HfZrSn in I4mm, No. 107 by GGA-PBEsol => bulk resistivity at room temperature 43.3 micro-ohm cm
W<sub>2</sub>TiC<sub>3</sub> in Cm, No. 8 by GGA-PBEsol => bulk resistivity at room temperature 61.4 micro-ohm cm
Ti<sub>3</sub>Mo<sub>2</sub>Si<sub>2</sub>C<sub>7</sub> in R3m, No. 160, -1.5% biaxial strain parallel to (0001) by SevenNet-0 (machine-learned potential) (remark: without LO-TO splitting) => highest Γ-point phonon frequency 794 cm-1
YScO<sub>4</sub> in Cm, No. 8, +1% biaxial strain parallel to (010) by MACE-MPA-0 (machine-learned potential) => atomic volume 12.2 Å³/atom
Si<sub>9</sub>Ge<sub>3</sub>N<sub>16</sub> in P1, No. 1 by GGA-PBEsol => one-third of the trace of the high-frequency dielectric tensor 4.529, n<sub>avg</sub> (long-wavelength limit, mean over directions) 2.128
half-Heusler HfPtGe in F-43m, at 5 GPa by r²SCAN (remark: without LO-TO splitting) => highest Γ-point phonon frequency 192 cm-1
ZrGaCd<sub>2</sub> in I4/mmm, No. 139, in the ZrGaTl<sub>2</sub> lattice by r²SCAN => calculated energy band gap 0.00 eV
AgAuI2 in P63/mmc by PET-OMAD-S (machine-learned potential) (remark: without LO-TO splitting) => highest Γ-point phonon frequency 217 cm-1
TaNb4 in R-3m, on the lattice of TaMo4 by MACE-MPA-0 (machine-learned potential) => lowest Γ-point phonon frequency excluding acoustic modes (imaginary reported as negative) 154.8 cm-1
V<sub>2</sub>Au in C2/m, No. 12 by PET-OMat-S (machine-learned potential) => VRH shear modulus G 54.48 GPa, modulus of elasticity (Hill average) 146.4 GPa, Poisson's ratio from the Hill-averaged bulk and shear moduli 0.344, polycrystalline P-wave velocity 4.536 km s⁻¹, shear sound speed (polycrystalline) 2.214 km s⁻¹, Debye temperature Θ<sub>D</sub> from the average sound velocity 301.1 K
CdBe<sub>4</sub>S<sub>2</sub>Se<sub>3</sub> in Imm2, No. 44, under uniaxial strain of +3% in the [010] direction by r²SCAN => calculated lowest direct bandgap 2.626 eV
MgCdTeS in Pm, No. 6, shear strain of +3.6% between the [001] and [010] directions by GGA-PBEsol => lowest Γ-point phonon frequency excluding acoustic modes (imaginary reported as negative) 24.55 cm-1
NaYSeTe in R3m, No. 160 by r²SCAN => density 4.641 g cm⁻³, average nearest-neighbour interatomic distance 2.985 Å, unit cell dimension a 4.267 Å, lattice parameter c 21.68 Å, average distance from the Y site to its 6 nearest neighbors 2.984 Å
Rb<sub>3</sub>AlGa<sub>2</sub>Bi<sub>3</sub>H<sub>3</sub> in R3, No. 146 by r2SCAN+D3(BJ) => hole effective mass m<sub>h</sub>* harmonically averaged over directions 0.059 mₑ
SnCd4Se2Te3 in R3m by GGA-PBEsol (remark: without LO-TO splitting) => highest Γ-point phonon frequency 155 cm-1
tetragonal silicon(IV) sulfide, -0.8% biaxial strain parallel to (110) by r²SCAN => lowest Γ-point phonon frequency excluding acoustic modes (imaginary reported as negative) 125.2 cm-1, average lattice thermal conductivity at room temperature 14.72 W/(m·K), basal-plane (⊥ c) lattice thermal conductivity at room temperature 13.29 W/(m·K), lattice contribution to the c-axis thermal conductivity at room temperature 17.59 W/(m·K), orientation-averaged phonon thermal conductivity at room temperature for isotopically pure material 15.00 W/(m·K)
RbSrMg<sub>4</sub> in F-43m, No. 216 by PET-OMAD-S (machine-learned potential) => VRH shear modulus G 12.01 GPa, modulus of elasticity (Hill average) 29.82 GPa, c<sub>11</sub> 34.51 GPa, c<sub>12</sub> 11.58 GPa, c<sub>44</sub> 12.39 GPa, Poisson's ratio from the Hill-averaged bulk and shear moduli 0.241
Ca<sub>4</sub>ZnCdAs<sub>4</sub> in Cm, No. 8 by rev-vdW-DF2 => hole effective mass m<sub>h</sub>* harmonically averaged over directions 0.243 mₑ
LiIn<sub>3</sub> in I4/mmm, No. 139 by HISS => calculated energy band gap 0.00 eV
In<sub>3</sub>N<sub>2</sub>P in P3m1, No. 156, under uniaxial strain of +2% in the [11-20] direction by r²SCAN => average Poisson strain -0.617 %
GeAs2 in Pa-3 by SCAN => mean density of states in a window of roughly ±0.4 eV centred on E<sub>F</sub> 0.351 states/eV per atom
TaVSn in Imma, No. 74, in the TaVGa lattice by r2SCAN+SOC => mean density of states in a window of roughly ±0.2 eV centred on E<sub>F</sub> 0.631 states/eV per atom
Zn<sub>5</sub>S<sub>2</sub>Te<sub>3</sub> in I-4m2, No. 119 by DFT-LDA => conduction-band effective mass 0.11 mₑ
V4FeW3 in Im-3m by AM05 => atomic volume 13.4 Å³/atom